Computed values

Formula; Symmetry; Functional; Width of hyperbolic range [eV]; Mean interband ε2 from 800 to 2500 nm
rhombohedral V₂PdN; R3m; r2SCAN meta-GGA; 0.00; 55
tetragonal ScTi₄Pt₅; P4/mmm; r2SCAN meta-GGA; 0.00; 33